Simulation summary

HfTaGe (P4/nmm) | GGA-PBEsol | DOS within ~0.2 eV of EF 0.352 states/eV per atom
Y₂ZrIr₃ (P4/mmm) | HSE06 hybrid DFT | DOS within ~0.2 eV of EF 0.296 states/eV per atom
LaSn (Cmcm), +1.5% shear strain between [100] and [010] | GGA-PBEsol | DOS within ~0.2 eV of EF 0.830 states/eV per atom | average band velocity magnitude at EF 3.238 10⁵ m/s | energy relative to the unstrained structure 0.568 meV per atom | tangential stress 0.391 GPa
ZnAu₂Ga (P6₃/mmc) | DFT-LDA | DOS within ~0.2 eV of EF 0.194 states/eV per atom
CoNi₅Cu₄ (P4/mmm), -0.8% uniaxial strain along [100] | GGA-PBEsol (remark: doubtful: the average over energy may be far from the value at the Fermi level itself, and can even change the other way) | DOS within ~0.2 eV of EF 1.082 states/eV per atom
GeSb₂Se₂Te₂ (R3̄m), at 0.5 GPa | TPSS | DOS within ~0.2 eV of EF 0.467 states/eV per atom
CaLa₂RhO₆ (R3̄), -1.5% biaxial strain in the (0001) plane | GGA-PBEsol (remark: doubtful: the average over energy may be far from the value at the Fermi level itself, and can even change the other way) | DOS within ~0.2 eV of EF 0.534 states/eV per atom
La₄RhAg₃ (Pmm2), -0.75% biaxial strain in the (100) plane | GGA-PBEsol | DOS within ~0.2 eV of EF 0.930 states/eV per atom | energy relative to the unstrained structure 0.738 meV per atom | mean in-plane stress (negative in compression) -0.530 GPa
Ir₃Te₄ (R3̄m), +0.8% biaxial strain in the (11-20) plane | GGA-PBEsol | DOS within ~0.2 eV of EF 0.856 states/eV per atom | energy relative to the unstrained structure 0.962 meV per atom | mean in-plane stress (negative in compression) 0.803 GPa
IrRh₆In (P4/mmm), +3% uniaxial strain along [001] | HSE06 hybrid DFT | DOS within ~0.2 eV of EF 0.594 states/eV per atom
Pt₃AgCu₄ (P2/m) | GGA-PBEsol | DOS within ~0.2 eV of EF 0.409 states/eV per atom
Ca2Ir2Pb (Immm) | OFR2 | DOS within ~0.2 eV of EF 0.500 states/eV per atom
Co2Pd3Ni3 (Pm) | r2SCAN+rVV10 | DOS within ~0.2 eV of EF 0.864 states/eV per atom | spin polarization P close to the Fermi level -74.08 % | maximum site-projected spin moment 2.154 μ_B
NpAsS (P4/nmm), +0.5% biaxial strain in the (001) plane | HSE06 hybrid DFT | DOS within ~0.2 eV of EF 0.248 states/eV per atom | spin polarization P close to the Fermi level 45.66 % | maximum site-projected spin moment 3.488 μ_B
ZrTi2V6 (C2/m), on the lattice of ZrTi2Nb6 | r2SCAN meta-GGA | DOS within ~0.2 eV of EF 1.482 states/eV per atom | isotropic shear modulus μ (Hill approximation) 11.61 GPa | Hill-averaged Young's modulus 32.59 GPa | ν_VRH 0.403 | isotropic aggregate VP 3.794 km/s | shear sound speed (polycrystalline) 1.530 km/s
Cd₄Pd₂GaAl (P6̄m2), +2.4% biaxial strain in the (0001) plane, other dimensions held | GGA-PBEsol | DOS within ~0.2 eV of EF 0.246 states/eV per atom | mean in-plane stress (negative in compression) 5.535 GPa
Mg4RuCu3 (P4/mmm), on the lattice of Mg4RuAg3 | GGA-PBEsol | DOS within ~0.2 eV of EF 0.640 states/eV per atom
AgBi3As2Te2 (P-4m2) | r2SCAN meta-GGA | DOS within ~0.2 eV of EF 0.308 states/eV per atom
HfCo6Sn (P4/mmm) | GGA-PBEsol | DOS within ~0.2 eV of EF 1.395 states/eV per atom | spin polarization P close to the Fermi level -77.70 % | maximum site-projected spin moment 1.227 μ_B
LaY₂RhPd₂Al₃ (Amm2), on the lattice of LaY2RhPd2Sn3 | r2SCAN meta-GGA | DOS within ~0.2 eV of EF 0.710 states/eV per atom
ZrRhAl5 (P4/mmm), -0.8% biaxial strain in the (100) plane | AM05 | DOS within ~0.2 eV of EF 0.323 states/eV per atom
Ta4MgC2As (P-6m2) | r2SCAN+SOC | DOS within ~0.2 eV of EF 0.349 states/eV per atom
Ba₃Ga₂Ge₂ (Immm), +1.2% biaxial strain in the (001) plane | r2SCAN meta-GGA | DOS within ~0.2 eV of EF 0.316 states/eV per atom | energy relative to the unstrained structure 1.969 meV per atom | mean in-plane stress (negative in compression) 0.926 GPa
V₂Pd₃Pt₃ (Pmmm), on the lattice of Nb2Pd3Pt3 | HSE06 hybrid DFT | DOS within ~0.2 eV of EF 0.585 states/eV per atom | spin polarization P close to the Fermi level 27.39 % | maximum site-projected spin moment 2.033 μ_B